Relaxed structures from a DFT study of Nb on W's site at the 1/2⟨111⟩ 71° mixed dislocation in W (Im-3m)

They can include metastable forms and reference structures, such as a clean host or a free molecule. Learned potentials proposed many of the starting structures, and made any amorphous part.

The defect in the dipole's cell (NbW608), relaxed in PBEsol with the first 411 atoms held:
609
Lattice="37.532 0 -0.4553 1.2473 31.2353 0.4388 0 0 8.1959" pbc="T T T"
W 36.922 8.81 -0.157
W 25.342 1.913 -0.13
W 33.29 2.059 -0.055
W 29.279 4.149 -0.1
W 21.42 4.219 -0.142
W 37.208 4.397 -0.07
W 25.363 6.362 -0.116
W 33.159 6.452 -0.11
W 17.566 6.561 -0.118
W 29.231 8.595 -0.12
W 21.526 8.669 -0.101
W 17.797 11.057 -0.054
W 37.399 0.061 0.01
W 13.908 8.953 -0.039
W 6.756 9.249 0.12
W 10.371 11.446 0.058
W 6.653 13.708 0.131
W 2.994 11.273 0.212
W 22.564 31.059 0.244
W 3.523 6.744 0.343
W 30.574 30.956 0.372
W 3.838 2.419 0.469
W 34.691 28.949 0.456
W 7.911 0.322 0.568
W 7.907 4.784 0.565
W 15.943 0.062 0.672
W 20.04 2.066 0.737
W 11.978 2.424 0.666
W 35.546 11.012 0.735
W 27.98 1.911 0.811
W 24.043 4.155 0.781
W 31.907 4.207 0.823
W 16.131 4.413 0.751
W 27.957 6.356 0.797
W 20.171 6.474 0.792
W 35.771 6.537 0.798
W 12.288 6.76 0.789
W 24.091 8.611 0.802
W 31.803 8.641 0.783
W 16.423 8.842 0.838
W 20.313 10.959 0.836
W 35.968 2.169 0.872
W 12.826 11.303 0.92
W 16.62 13.393 0.892
W 16.709 17.959 0.935
W 9.076 9.259 1.008
W 9.16 13.718 0.997
W 12.926 15.843 0.955
W 9.161 18.182 1.005
W 5.337 20.39 1.029
W 12.977 20.359 0.983
W 1.452 22.523 1.033
W 16.852 22.491 0.982
W 9.16 22.655 1.008
W 13.052 24.835 1.013
W 5.264 24.85 1.003
W 1.271 26.945 0.972
W 17.036 26.93 1.043
W 9.16 27.111 1.008
W 5.193 29.272 0.968
W 13.122 29.267 1.047
W 5.451 11.428 1.072
W 1.678 13.475 1.123
W 5.385 15.907 1.051
W 1.591 18.018 1.079
W 21.138 28.942 1.104
W 1.912 8.925 1.174
W 25.244 30.956 1.188
W 2.36 4.516 1.311
W 6.277 6.861 1.318
W 33.258 31.059 1.315
W 2.561 0.18 1.399
W 6.558 2.53 1.437
W 37.383 29.07 1.386
W 10.575 0.283 1.526
W 14.682 2.297 1.61
W 10.719 4.663 1.593
W 22.698 1.971 1.667
W 30.627 1.967 1.747
W 26.66 4.128 1.707
W 18.784 4.309 1.671
W 34.549 4.293 1.742
W 22.768 6.404 1.702
W 30.556 6.389 1.712
W 14.949 6.658 1.708
W 26.66 8.584 1.707
W 18.968 8.748 1.732
W 34.368 8.715 1.682
W 11.452 9.096 1.848
W 15.3 11.17 1.795
W 15.421 15.735 1.838
W 7.911 11.514 1.931
W 11.654 13.638 1.864
W 7.902 15.95 1.929
W 11.69 18.141 1.892
W 15.507 20.279 1.878
W 7.886 20.421 1.924
W 4.017 22.598 1.932
W 11.729 22.629 1.912
W 15.649 24.765 1.923
W 7.863 24.883 1.917
W 3.912 27.032 1.891
W 11.777 27.084 1.933
W 7.839 29.327 1.903
W 4.376 9.074 2.019
W 4.16 13.613 1.998
W 4.102 18.114 1.963
W 15.78 29.173 1.978
W 19.877 31.177 2.043
W 0.517 11.131 2.072
W 27.909 30.916 2.146
W 0.861 6.637 2.158
W 35.952 31.177 2.249
W 5.245 0.282 2.342
W 1.129 2.289 2.257
W 5.096 4.655 2.27
W 9.261 2.533 2.429
W 13.256 0.18 2.469
W 17.369 2.176 2.541
W 9.531 6.867 2.54
W 25.342 1.913 2.602
W 29.279 4.149 2.632
W 21.42 4.219 2.59
W 13.451 4.529 2.555
W 25.363 6.362 2.616
W 33.159 6.452 2.622
W 17.566 6.561 2.614
W 29.231 8.595 2.612
W 21.526 8.669 2.631
W 36.922 8.81 2.575
W 37.399 0.061 2.742
W 33.29 2.059 2.677
W 37.208 4.397 2.662
W 13.908 8.953 2.693
W 17.797 11.057 2.678
W 14.137 13.515 2.74
W 10.371 11.446 2.79
W 10.42 15.925 2.807
W 14.206 18.062 2.78
W 6.628 18.173 2.849
W 10.435 20.409 2.82
W 6.588 22.644 2.835
W 14.294 22.57 2.815
W 2.66 24.786 2.824
W 10.456 24.877 2.831
W 6.541 27.09 2.815
W 2.529 29.18 2.769
W 10.478 29.326 2.844
W 6.756 9.249 2.852
W 2.994 11.273 2.944
W 6.653 13.708 2.863
W 2.88 15.809 2.904
W 2.798 20.323 2.869
W 14.401 27.02 2.856
W 18.451 29.062 2.905
W 22.564 31.059 2.976
W 3.523 6.744 3.075
W 30.574 30.956 3.104
W 3.838 2.419 3.201
W 34.69 28.949 3.188
W 7.911 0.322 3.3
W 7.907 4.784 3.297
W 15.943 0.062 3.404
W 11.978 2.424 3.398
W 27.98 1.911 3.543
W 20.04 2.066 3.469
W 24.043 4.155 3.513
W 16.131 4.413 3.483
W 27.957 6.356 3.529
W 20.171 6.474 3.524
W 35.771 6.537 3.53
W 12.288 6.76 3.521
W 24.091 8.611 3.534
W 31.803 8.641 3.515
W 35.546 11.012 3.467
W 35.968 2.169 3.604
W 31.907 4.207 3.555
W 16.423 8.842 3.57
W 20.313 10.959 3.568
W 16.62 13.393 3.624
W 9.076 9.259 3.741
W 12.826 11.303 3.652
W 9.16 13.718 3.729
W 12.926 15.843 3.687
W 16.709 17.959 3.667
W 9.161 18.182 3.737
W 12.977 20.359 3.715
W 16.852 22.491 3.714
W 9.16 22.655 3.74
W 13.052 24.835 3.745
W 5.264 24.85 3.735
W 1.271 26.945 3.704
W 9.16 27.111 3.74
W 5.193 29.272 3.7
W 5.451 11.428 3.804
W 5.385 15.907 3.783
W 1.591 18.018 3.811
W 5.337 20.39 3.761
W 1.452 22.523 3.765
W 17.036 26.93 3.775
W 21.138 28.942 3.835
W 13.122 29.267 3.779
W 1.912 8.925 3.906
W 1.678 13.475 3.855
W 25.244 30.956 3.92
W 2.36 4.516 4.043
W 6.277 6.861 4.05
W 33.258 31.059 4.047
W 2.561 0.18 4.131
W 37.383 29.07 4.118
W 6.558 2.53 4.169
W 10.576 0.283 4.258
W 14.682 2.297 4.342
W 10.719 4.663 4.325
W 22.698 1.971 4.399
W 26.66 4.128 4.439
W 18.784 4.309 4.403
W 22.768 6.404 4.434
W 30.556 6.389 4.444
W 14.949 6.658 4.44
W 26.66 8.584 4.439
W 34.368 8.715 4.414
W 30.627 1.967 4.479
W 34.549 4.293 4.474
W 18.968 8.748 4.464
W 15.3 11.17 4.526
W 11.452 9.096 4.58
W 11.655 13.638 4.596
W 15.421 15.735 4.57
W 11.69 18.141 4.624
W 15.507 20.279 4.61
W 11.729 22.629 4.644
W 7.863 24.883 4.649
W 3.912 27.032 4.623
W 7.839 29.327 4.635
W 7.911 11.514 4.663
W 4.16 13.613 4.73
W 7.902 15.95 4.661
W 4.102 18.114 4.695
W 7.886 20.421 4.656
W 4.017 22.598 4.664
W 15.649 24.765 4.655
W 11.777 27.084 4.665
W 15.78 29.173 4.71
W 4.376 9.074 4.751
W 0.517 11.131 4.804
W 19.877 31.177 4.775
W 0.861 6.637 4.89
W 27.908 30.916 4.878
W 1.129 2.289 4.989
W 5.096 4.655 5.002
W 35.952 31.177 4.981
W 5.245 0.282 5.074
W 13.256 0.18 5.201
W 9.261 2.533 5.161
W 25.342 1.913 5.334
W 17.369 2.176 5.273
W 21.42 4.219 5.322
W 13.451 4.529 5.287
W 25.363 6.362 5.348
W 17.566 6.561 5.346
W 9.53 6.866 5.272
W 29.231 8.595 5.344
W 36.922 8.81 5.307
W 33.29 2.059 5.409
W 29.279 4.149 5.364
W 37.207 4.397 5.394
W 33.159 6.452 5.354
W 21.526 8.669 5.363
W 13.908 8.953 5.425
W 17.797 11.057 5.41
W 37.399 0.061 5.474
W 10.371 11.446 5.522
W 14.137 13.515 5.472
W 10.42 15.925 5.539
W 14.206 18.062 5.511
W 14.294 22.57 5.547
W 6.541 27.09 5.547
W 2.529 29.18 5.501
W 6.756 9.249 5.584
W 6.653 13.708 5.595
W 2.88 15.809 5.636
W 6.628 18.173 5.581
W 2.798 20.323 5.601
W 10.435 20.409 5.552
W 6.588 22.644 5.567
W 2.66 24.786 5.556
W 10.456 24.877 5.563
W 14.401 27.02 5.588
W 18.451 29.062 5.637
W 10.478 29.326 5.576
W 2.994 11.273 5.676
W 22.564 31.059 5.708
W 3.523 6.744 5.807
W 30.574 30.956 5.836
W 3.838 2.419 5.933
W 34.69 28.949 5.92
W 7.911 0.322 6.032
W 7.907 4.784 6.029
W 15.943 0.062 6.136
W 11.978 2.424 6.13
W 20.04 2.066 6.201
W 24.043 4.155 6.245
W 16.131 4.413 6.215
W 31.803 8.641 6.246
W 35.546 11.012 6.199
W 27.98 1.911 6.275
W 35.968 2.169 6.336
W 31.907 4.207 6.287
W 27.957 6.356 6.261
W 20.171 6.474 6.256
W 35.771 6.537 6.262
W 12.288 6.76 6.253
W 24.091 8.611 6.266
W 16.423 8.842 6.302
W 20.313 10.959 6.3
W 12.826 11.303 6.384
W 16.62 13.393 6.356
W 12.926 15.843 6.419
W 16.709 17.959 6.399
W 12.977 20.359 6.447
W 16.852 22.491 6.446
W 1.271 26.945 6.436
W 5.193 29.272 6.432
W 9.076 9.26 6.472
W 5.451 11.428 6.536
W 9.16 13.718 6.46
W 5.385 15.907 6.515
W 1.591 18.018 6.543
W 9.161 18.182 6.469
W 5.337 20.39 6.493
W 1.452 22.523 6.497
W 9.16 22.655 6.472
W 13.052 24.835 6.477
W 5.264 24.85 6.467
W 17.036 26.93 6.507
W 9.16 27.111 6.472
W 13.122 29.267 6.511
W 1.912 8.925 6.638
W 1.678 13.475 6.587
W 21.138 28.942 6.567
W 25.244 30.956 6.652
W 2.36 4.516 6.775
W 6.277 6.861 6.782
W 33.258 31.059 6.779
W 2.561 0.18 6.863
W 6.558 2.53 6.901
W 37.383 29.07 6.85
W 10.575 0.283 6.99
W 22.698 1.971 7.132
W 14.682 2.297 7.074
W 18.784 4.309 7.135
W 10.719 4.663 7.057
W 34.368 8.715 7.146
W 30.627 1.967 7.211
W 26.66 4.128 7.171
W 34.549 4.293 7.206
W 22.768 6.404 7.166
W 30.556 6.389 7.176
W 14.949 6.658 7.172
W 26.66 8.584 7.171
W 18.968 8.748 7.196
W 11.452 9.096 7.312
W 15.3 11.17 7.259
W 11.654 13.638 7.328
W 15.421 15.735 7.302
W 15.507 20.279 7.342
W 7.911 11.514 7.395
W 7.902 15.95 7.393
W 4.102 18.114 7.427
W 11.69 18.141 7.356
W 7.886 20.421 7.388
W 4.017 22.598 7.396
W 11.729 22.629 7.376
W 15.649 24.765 7.387
W 7.863 24.883 7.381
W 3.912 27.032 7.355
W 11.777 27.084 7.397
W 15.78 29.173 7.442
W 7.839 29.327 7.367
W 4.376 9.074 7.483
W 0.517 11.131 7.536
W 4.16 13.613 7.462
W 19.877 31.177 7.507
W 0.861 6.637 7.622
W 27.909 30.916 7.61
W 1.129 2.289 7.721
W 5.096 4.655 7.734
W 35.952 31.177 7.713
W 5.245 0.282 7.806
W 13.256 0.18 7.933
W 9.261 2.532 7.893
W 17.369 2.176 8.005
W 13.451 4.529 8.019
W 9.531 6.866 8.004
W 14.137 13.515 8.204
W 14.206 18.062 8.244
W 2.529 29.18 8.234
W 10.42 15.925 8.271
W 6.628 18.173 8.313
W 2.798 20.323 8.333
W 10.435 20.409 8.284
W 6.588 22.644 8.299
W 14.294 22.57 8.279
W 2.66 24.786 8.288
W 10.456 24.877 8.295
W 14.401 27.02 8.32
W 6.541 27.09 8.279
W 10.478 29.326 8.308
W 2.88 15.809 8.368
W 18.451 29.062 8.369
W 33.022 10.915 -0.154
W 36.726 13.341 -0.214
W 25.385 10.829 -0.106
W 29.192 13.064 -0.135
W 21.613 13.176 -0.065
W 26.29 24.38 0.171
W 22.369 26.71 0.159
W 26.559 28.708 0.285
W 30.725 26.586 0.444
W 35.304 20.107 0.642
W 34.959 24.602 0.555
W 35.433 15.554 0.689
W 31.661 17.625 0.715
W 31.444 22.165 0.693
W 27.934 10.817 0.79
W 24.13 13.098 0.822
W 31.718 13.124 0.75
W 27.919 15.285 0.785
Nb 27.909 19.729 0.783
W 20.399 15.504 0.876
W 24.165 17.599 0.851
W 20.52 20.069 0.92
W 24.369 22.143 0.867
W 20.871 24.58 1.006
W 25.1 26.578 1.121
W 29.262 28.71 1.278
W 29.544 24.385 1.399
W 33.46 26.722 1.403
W 37.806 20.226 1.523
W 33.908 22.313 1.538
W 37.581 24.701 1.46
W 34.23 13.22 1.635
W 37.921 15.684 1.569
W 34.142 17.763 1.589
W 30.376 19.811 1.642
W 30.483 10.847 1.685
W 22.843 10.879 1.73
W 26.659 13.056 1.709
W 30.437 15.328 1.664
W 26.657 17.512 1.722
W 26.745 21.994 1.709
W 19.111 13.279 1.779
W 22.894 15.395 1.759
W 19.2 17.846 1.822
W 22.992 19.936 1.797
W 19.397 22.396 1.876
W 23.532 24.479 1.924
W 19.689 26.826 1.963
W 23.841 28.816 2.048
W 27.913 26.459 2.149
W 31.982 28.821 2.245
W 36.145 26.841 2.329
W 36.431 22.428 2.415
W 32.298 24.495 2.371
W 36.726 13.341 2.518
W 32.941 15.428 2.541
W 36.627 17.897 2.471
W 32.824 19.965 2.499
W 25.385 10.829 2.626
W 33.022 10.915 2.577
W 29.192 13.064 2.597
W 25.402 15.315 2.638
W 29.169 17.524 2.586
W 29.066 21.997 2.596
W 21.613 13.177 2.666
W 17.91 15.619 2.723
W 21.683 17.723 2.707
W 25.444 19.794 2.663
W 18.023 20.182 2.768
W 21.911 22.286 2.754
W 18.254 24.678 2.832
W 26.289 24.376 2.905
W 22.369 26.709 2.891
W 26.559 28.708 3.017
W 30.725 26.585 3.177
W 34.959 24.602 3.287
W 35.433 15.554 3.421
W 31.662 17.623 3.448
W 35.305 20.107 3.373
W 31.447 22.166 3.426
W 27.934 10.817 3.522
W 31.718 13.123 3.483
W 27.92 15.284 3.519
W 27.908 19.726 3.527
W 24.129 13.096 3.554
W 20.399 15.503 3.608
W 24.163 17.599 3.584
W 24.366 22.144 3.6
W 20.519 20.069 3.652
W 20.871 24.581 3.738
W 25.099 26.579 3.853
W 29.262 28.71 4.01
W 29.545 24.383 4.131
W 33.46 26.722 4.135
W 37.581 24.701 4.192
W 37.921 15.684 4.301
W 34.143 17.763 4.321
W 37.806 20.226 4.255
W 33.91 22.313 4.27
W 30.483 10.847 4.417
W 26.658 13.055 4.44
W 34.23 13.22 4.367
W 30.437 15.328 4.396
W 30.373 19.811 4.371
W 26.743 21.985 4.437
W 22.843 10.88 4.462
W 19.111 13.279 4.511
W 22.894 15.394 4.49
W 26.659 17.517 4.45
W 22.992 19.935 4.529
W 19.2 17.846 4.554
W 19.397 22.397 4.608
W 23.532 24.48 4.657
W 19.689 26.826 4.695
W 23.841 28.815 4.78
W 27.913 26.458 4.881
W 31.982 28.821 4.977
W 36.431 22.428 5.148
W 32.298 24.495 5.103
W 36.145 26.841 5.061
W 36.628 17.897 5.204
W 32.829 19.965 5.231
W 33.022 10.916 5.309
W 29.192 13.064 5.33
W 36.726 13.341 5.25
W 32.94 15.428 5.274
W 29.169 17.526 5.313
W 29.065 21.995 5.325
W 25.385 10.829 5.358
W 21.613 13.176 5.399
W 25.399 15.31 5.369
W 21.683 17.723 5.439
W 25.446 19.793 5.39
W 17.91 15.619 5.455
W 18.023 20.182 5.501
W 21.911 22.285 5.486
W 26.289 24.377 5.636
W 18.254 24.678 5.564
W 22.368 26.71 5.623
W 26.559 28.708 5.749
W 30.726 26.586 5.908
W 34.959 24.602 6.019
W 35.305 20.107 6.105
W 31.719 13.122 6.215
W 27.918 15.284 6.247
W 35.433 15.553 6.153
W 31.663 17.625 6.178
W 27.91 19.726 6.234
W 31.447 22.166 6.156
W 27.934 10.818 6.254
W 24.129 13.097 6.286
W 20.399 15.504 6.34
W 24.164 17.597 6.313
W 24.366 22.144 6.329
W 20.519 20.069 6.384
W 20.871 24.58 6.47
W 25.1 26.578 6.585
W 29.262 28.71 6.742
W 29.544 24.382 6.861
W 37.581 24.701 6.924
W 33.46 26.722 6.867
W 37.921 15.684 7.033
W 37.806 20.226 6.987
W 33.909 22.313 7.002
W 30.483 10.847 7.149
W 34.23 13.22 7.099
W 30.434 15.332 7.128
W 34.144 17.763 7.054
W 30.374 19.812 7.098
W 22.843 10.88 7.194
W 26.658 13.055 7.173
W 19.111 13.279 7.243
W 22.893 15.394 7.222
W 26.659 17.515 7.177
W 26.742 21.987 7.167
W 19.2 17.846 7.286
W 22.996 19.935 7.261
W 19.397 22.396 7.34
W 23.531 24.48 7.389
W 19.689 26.826 7.427
W 23.841 28.815 7.512
W 27.913 26.459 7.613
W 31.983 28.821 7.71
W 32.297 24.494 7.835
W 36.145 26.841 7.793
W 36.628 17.897 7.936
W 36.431 22.428 7.88
W 32.94 15.429 8.005
W 29.17 17.521 8.042
W 32.828 19.965 7.963
W 25.399 15.31 8.102
W 25.442 19.793 8.119
W 29.064 22.004 8.052
W 17.91 15.619 8.187
W 21.684 17.723 8.171
W 18.023 20.182 8.233
W 21.912 22.286 8.218
W 18.254 24.678 8.296
